Computed values

formula & symmetry & theory & result \\
\hline
Sr$_2$ZnN$_2$ & I4/mmm & DFT-r2SCAN & bulk modulus B 73 GPa \\
ordered LaNi$_2$Sb$_{1.5}$P$_{0.5}$ & P-4m2 & DFT-r2SCAN & reflectivity at 450 nm 42 %; reflectivity at 550 nm 48 %; reflectivity at 633 nm 49 %; reflectivity at 650 nm 48 % \\
La6Rh3Sn & P21/m & DFT-r2SCAN & N(E$_F$) including spin-orbit coupling 0.74 per eV per atom \\
PdAu14Sn & Amm2 & DFT-r2SCAN & Pd 4d contribution to N(E$_F$) in states per eV per Pd atom 0.30; Au 5d contribution to N(E$_F$) in states per eV per Au atom 0.089; Sn 5s contribution to N(E$_F$) in states per eV per Sn atom 0.089; Sn 5p contribution to N(E$_F$) in states per eV per Sn atom 0.52 \\
Li3V5O8 & C2/m & r2SCAN+U & mean net atomic charge of Li from Bader analysis 0.91 e; mean net atomic charge of V from Bader analysis 1.74 e; mean net atomic charge of O from Bader analysis -1.43 e \\
Li5RhO4 & P2/m & r2SCAN shifted to the HSE06 gap & E$_{onset}$ (direct absorption, α = 1/μm) 3.65 eV; calculated blueshift of the absorption onset from the bandgap 0.31 eV; E$_{onset}$ (direct absorption, α = 10/μm) 3.84 eV; absorption coefficient at 589 nm from direct transitions 0.00 per μm; maximum theoretical PV efficiency for a 0.5-micrometer-thick absorber (direct absorption only) 1.0 % \\
Ba2AuZnSn2 & P-6m2 & DFT-r2SCAN & N(E$_F$) including spin-orbit coupling 0.55 per eV per atom \\
BaPt$_3$AuGa & P-6m2 & DFT-r2SCAN & electric field gradient V$_{zz}$ at Ba 7.39 ×10²¹ V/m²; quadrupole asymmetry parameter for barium 0.00; absolute value of eQV_zz/h at the barium nucleus 42.2 MHz; highest-frequency Ba NQR line 21.1 MHz; electric field gradient V$_{zz}$ at Ga -9.93 ×10²¹ V/m²; quadrupole asymmetry parameter for gallium 0.00 \\